DFT results

| Crystal | Space group | System | Functional | EA (HSE06, most stable surface) [eV] |
|---|---|---|---|---|
| ZnIn2TeS3 | #10 | (001)-oriented surface | HSE06, with the vacuum from r2SCAN+rVV10 | 4.43 |